DFT results

We ran r2SCAN on Mn2Co3Si (Cmmm) and found that its shear modulus is 123 GPa and its Young's modulus is 310 GPa. When AlHf$_2$Si$_2$ (Immm) is calculated with r2SCAN, the shear modulus is 88 GPa and the Young's modulus is 220 GPa.